Within LAK on r2SCAN geometries, an O atom (bonded to 2 In, 1 Ga and 1 Zn; 2.92 Å from the defect) at interstitial H (charge -1; as H on metal; nearest metals Zn at 1.6 Å, Zn at 1.7 Å, In at 3.2 Å, In at 3.2 Å and Ga at 3.3 Å) in amorphous-phase InGaZnO4 (remark: such values missed their lab check; a learned potential made the glass; usually not the lowest form at this charge) is found to have an electric quadrupole coupling constant C_Q of the O-17 nucleus of -2.84 MHz.